We ran r2SCAN+rVV10 on Pb2SSe in R-3m, No. 166 and found that its lowest optical phonon at the zone centre (negative if imaginary) is 49.06 cm⁻¹.

We ran PBEsol on ZrTi2N3 in P-3m1 (at 5 GPa) and found that its lowest optical phonon at the zone centre (negative if imaginary) is 178.2 cm⁻¹.

We ran PET-OMAD-S (machine-learned potential) on InSc2AlN4 in P3m1, No. 156 and found that its lowest optical phonon at the zone centre (negative if imaginary) is 80.87 cm⁻¹.

We ran PET-OMAD-S (machine-learned potential) on Al3P2As in P3m1, No. 156 and found that its lowest optical phonon at the zone centre (negative if imaginary) is 70.89 cm⁻¹.

When a two-dimensional (2D) nanosheet of WSSe (biaxially strained in plane by -2%) is calculated with Stillinger-Weber (force field), the lowest optical phonon at the zone centre (negative if imaginary) is 202.1 cm⁻¹.

When wurtzite InN in P63mc (-2.4% biaxial strain in the (11-20) plane) is calculated with PBEsol, the lowest optical phonon at the zone centre (negative if imaginary) is 80.76 cm⁻¹.

We ran PBEsol on AlBN2 in P3m1, No. 156 (uniaxially strained by +2.4% along [0001]) and found that its lowest optical phonon at the zone centre (negative if imaginary) is 301.4 cm⁻¹, its mean electronic relative permittivity is 5.027 and its long-wavelength refractive index (mean over directions) is 2.242.

When cubic BaSnO3 in Pm-3m (+1.2% biaxial strain in the (110) plane) is calculated with PBE, the lowest optical phonon at the zone centre (negative if imaginary) is 107.0 cm⁻¹.

When B4P2AsSb in Cm, No. 8 is calculated with PBEsol, the lowest optical phonon at the zone centre (negative if imaginary) is 132.1 cm⁻¹.

We ran vdW-DF on CdI2-type tin diselenide and found that its lowest optical phonon at the zone centre (negative if imaginary) is 114.0 cm⁻¹.

We ran PBEsol on WMo2Si6 in C222, No. 21 (uniaxially strained by -1% along [100]) and found that its lowest optical phonon at the zone centre (negative if imaginary) is 170.3 cm⁻¹.

When TaNb3P4 in Pmm2, No. 25 is calculated with MACE-MPA-0 (machine-learned potential), the lowest optical phonon at the zone centre (negative if imaginary) is 81.78 cm⁻¹.